First-principles data

1. H interstitial in amorphous In-Ga-O (In:Ga = 1:5), sample #5, 180 atoms: HSE06 (relaxed in HSE06) + transition-state theory with r2SCAN prefactors (remark: a learned potential made the glass; the activation energy is too high, to judge by measurements) base-10 logarithm of the defect diffusivity in cm²/s at 100 °C in the +1 charge state -17.4, base-10 logarithm of the defect diffusivity in cm²/s at 200 °C in the +1 charge state -14.0, base-10 logarithm of the defect diffusivity in cm²/s at 300 °C in the +1 charge state -11.8, base-10 logarithm of the defect diffusivity in cm²/s at 400 °C in the +1 charge state -10.4
2. amorphous SiO2 with an orthorhombic Hf0.5Zr0.5O2(100) overlayer, Si atom (bonded to 3 O at 1.64 to 1.73 Å and 1 Hf at 2.83 Å; 1.3 Å from the defect's centre; 0.4 Å into the amorphous SiO2 from the interface) at an O vacancy (charge -1; spin moment 1 μB; 0.3 Å into the orthorhombic Hf0.5Zr0.5O2 from the interface) in a stack: HSE06 ΔSCF (remark: atoms' shifts narrowly missed their lab check; one small model of the interface; the alloy is an ordered stand-in; the mean of any spin-split line; the frozen core made Si's shifts 12% too large in test molecules) ΔBE (Si 2p, same atom, with defect minus without) -1.80 eV
3. 180° DW on (31-40) in wurtzite-type AlN, an IDB* broken by a kink at every 3.5 cells, which steps forward by shifting these kinks along, with both directions across the polar axis strained by -2%: GGA-PBEsol (remark: not checked against measurements) γ_DW 310.7 mJ/m², energy barrier for domain-wall motion by one step, per unit area 167.6 mJ/m², polarization jump across the domain wall 287.4 μC/cm2
4. clean rutile TiO2(110), Si atom (in C3H9Si; bonded to 3 C, and to O of the surface) of the adsorbed product of the step SiMe3(NMe2) → SiMe3* + NMe2*, areal coverage of 0.87 per square nanometer: PBEsol ΔSCF on r2SCAN+rVV10 geometries (remark: not checked against measurements; the product may have lower forms) binding-energy shift ΔE_B of the Si 2p3/2 level from that of Si bound to N and 3 C in gaseous (CH3)3SiN(CH3)2 0.42 eV
5. hydrogen loss from adsorbed H2O (H2O* → OH* + H*) on the Si/Ti-terminated C54-TiSi2(131) slab with bulk axes a < b < c: RPBE//rev-vdW-DF2 (remark: not checked against measurements) ΔE of reaction with adsorbates at infinite separation -0.54 eV
6. the reaction Al(acac)Cl2* → AlCl2* + acac* on Al/Ir-terminated IrAl(110), acac: acetylacetonate: harmonic transition-state theory on r2SCAN+rVV10//rev-vdW-DF2 (remark: the same calculation in rev-vdW-DF2 missed its lab check on barriers) log10 k_fwd (s⁻¹) at 200 °C 3.7, log10 k_fwd (s⁻¹) at 300 °C 5.7, log10 k_fwd (s⁻¹) at 400 °C 7.1, common logarithm of the rate constant of the back reaction in s⁻¹ per site, at 300 °C and unit coverages 9.4, log10 of the reaction probability per gas-surface collision at 300 °C 0.0
7. SrPd2Bi2 (P4/nmm), r2SCAN-relaxed structure: r2SCAN + SOC (remark: without dispersion, so weakly bound layers or chains may lie too far apart) Fermi velocity averaged over the Fermi surface 4.97 ×10⁵ m/s
8. Co at the symmetric tilt GB in hcp Ru with boundary plane (11-24) and tilt axis [1-100], number of solute atoms per unit GB area = 1.55 nm⁻²: GGA-PBEsol (remark: the same calculation in r2SCAN missed its lab check) lowest segregation energy E_seg,min with respect to the most stable solute site in bulk Ru (negative if bound) -0.36 eV
9. V_O-2H complex in a-GaZnO with Ga:Zn = 1:5, site-averaged: HISS + transition-state theory with r2SCAN prefactors (remark: a learned potential made the glass; not checked against measurements) log10(rate/s⁻¹) at T = 100 °C, metal-bound H hopping to another metal by the lowest-barrier path, charge 0 3.2, log10(rate/s⁻¹) at T = 250 °C, metal-bound H hopping to another metal by the lowest-barrier path, charge 0 6.1, log10(rate/s⁻¹) at T = 400 °C, metal-bound H hopping to another metal by the lowest-barrier path, charge 0 7.7
10. a-Si3N4 with 4.3 NH2/nm² and 4.3 NH/nm², reaction N-[C3H7Cl2Si]* + Ru(EtCp)2 → N-Ru(EtCp)* + [C3H7Cl2Si]EtCp (Ru(EtCp)2 = bis(ethylcyclopentadienyl)ruthenium) at a full inhibitor layer of trichloro(propyl)silane (bound by Si(nPr)Cl3 + H* → SiC3H7Cl2* + HCl; 2.6 per nm²), less one molecule per cell,, surface cell area 1.16 nm²: optB88-vdW//r2SCAN+rVV10 (remark: not checked against measurements; a spectator ligand has slipped on or left its metal; from a constrained structure, not a true saddle; its edge-sharing tetrahedra may be unusually reactive; one patch of a glass that a learned potential made; the slab has a lower form) E_TS relative to the separated reactants 2.64 eV, activation barrier from the adsorbed state 3.64 eV
11. Si2Cl6 adsorbed on the Si-terminated Mo3Si(110) surface: detailed balance with unit sticking on r2SCAN+rVV10//rev-vdW-DF2 (remark: the same calculation in rev-vdW-DF2 missed its lab check on binding energies) desorption rate constant at 200 °C, log10(k/s⁻¹) 10.4, desorption rate constant at 300 °C, log10(k/s⁻¹) 11.5, desorption rate constant at 400 °C, log10(k/s⁻¹) 12.3
12. bare Co(0001) substrate, ordered monolayer of the alkyne C6H10 (R-C≡CH → RCC* + ½ H2, R = butyl), surface density 4.76 molecules per nm², 1 in each cell: optB88-vdW on rev-vdW-DF2 geometries (remark: not checked against measurements; noisy by about 0.05 eV) Φ_bare 5.23 eV
13. amorphous Ga-Zn oxide (Ga:Zn = 5:1), O atom (bonded to 2 Ga at 1.80 to 1.82 Å), defect-free, quenched sample 2: r2SCAN with semicore states (remark: such values missed their lab check; a learned potential made the glass) ¹⁷O quadrupolar coupling constant C_Q 4.93 MHz
14. 2H-MoS2 (P63/mmc) with Ta on 4.17% of the Mo sites (7.7×10²⁰ cm⁻³), bulk layered crystal, periodic array of neutral dopants, at the undoped r2SCAN+rVV10 lattice, no spin-orbit coupling: TASK on r2SCAN+rVV10 geometries (remark: the same calculation in HSE06 missed its lab check) m_opt (pristine host, rigid-band model, equal hole density) 0.821 m_0, unscreened plasma frequency ħω_p (rigid-band model of the undoped host, same hole density) 1.14 eV
15. gas-phase ion-pair formation e⁻ + Y(vinyl)Cl2 → Y(vinyl)Cl⁺ + Cl⁻ + e⁻: B2GP-PLYP-D3(BJ)//ωB97X-D3(BJ) (remark: not checked against measurements) 0 K thermochemical threshold energy 7.83 eV
16. perovskite CaTiO3 with 1 Y substituting for Ti and 1 H interstitial per 8 formula units, stress-free P1 cell, most stable ordering found, pseudocubic frame with a ≤ b ≤ c, single-domain state at 0 K, strain held fixed: GGA-PBEsol (remark: the same calculation in r2SCAN+rVV10 missed its lab check; the cell is polar, so this may be a frozen ferroelectric's response; r2SCAN+rVV10 overestimates undoped CaTiO3's permittivity) lowest principal static dielectric constant 34.0, second-largest eigenvalue of the total (electronic + ionic) dielectric tensor 53.9, highest principal value of the static permittivity tensor 125